Computed values

gas-phase protolysis Ir(Me-amd)(CO)2 + CH3OH → Ir(CH3O)(CO)2 + HMe-amd, HMe-amd: N,N'-dimethylacetamidine, Me-amd: N,N'-dimethylacetamidinate by collision-limit rate theory on ωB97M-V//ωB97X-D3(BJ) (remark: this method missed its lab check on rates; no saddle was found, and the real rate may be far lower) => log10 of an upper bound on the fraction of collisions that lead to reaction at 100 °C in the high-pressure limit -16.8, log10 of an upper bound on the fraction of collisions that lead to reaction at 200 °C in the high-pressure limit -12.9, log10 of an upper bound on the fraction of collisions that lead to reaction at 300 °C in the high-pressure limit -10.3, log10 of an upper bound on the fraction of collisions that lead to reaction at 400 °C in the high-pressure limit -8.5
gas-phase reaction Ta(NH2)3F2 + NH3 → Ta(NH2)4F + HF by collision-limit rate theory on ωB97M-V//ωB97X-D3(BJ) (remark: this method missed its lab check on rates; no saddle was found, and the real rate may be far lower) => log10 of an upper bound on the fraction of collisions that lead to reaction at 100 °C in the high-pressure limit -15.8, log10 of an upper bound on the fraction of collisions that lead to reaction at 200 °C in the high-pressure limit -12.5, log10 of an upper bound on the fraction of collisions that lead to reaction at 300 °C in the high-pressure limit -10.3, log10 of an upper bound on the fraction of collisions that lead to reaction at 400 °C in the high-pressure limit -8.8
the gas-phase protolysis WO(NH2)F3 + NH3 → WO(NH2)2F2 + HF by collision-limit rate theory on ωB97M-V//ωB97X-D3(BJ) (remark: this method missed its lab check on rates; no saddle was found, and the real rate may be far lower) => log10 of an upper bound on the fraction of collisions that lead to reaction at 100 °C in the high-pressure limit -6.6, log10 of an upper bound on the fraction of collisions that lead to reaction at 200 °C in the high-pressure limit -5.4, log10 of an upper bound on the fraction of collisions that lead to reaction at 300 °C in the high-pressure limit -4.5, log10 of an upper bound on the fraction of collisions that lead to reaction at 400 °C in the high-pressure limit -3.9
gas-phase ligand-exchange reaction AlH(CH3)Cl + BH3 → AlH2Cl + BH2CH3 by collision-limit rate theory on ωB97M-V//ωB97X-D3(BJ) (remark: not checked against measurements; no saddle was found, and the real rate may be far lower; the pair may be trapped as a complex) => log10 of an upper bound on the fraction of collisions that lead to reaction at 200 °C in the high-pressure limit -0.1, log10 of an upper bound on the fraction of collisions that lead to reaction at 300 °C in the high-pressure limit -0.1, log10 of an upper bound on the fraction of collisions that lead to reaction at 400 °C in the high-pressure limit -0.1